Computed values

With r²SCAN, we obtain for RaCaBr4 (space group C2/m) a computed E$_{g}$ of 4.50 eV.
With r²SCAN+SOC, we obtain for CsKLi2ZrS4 (space group P2) a computed E$_{g}$ of 3.41 eV.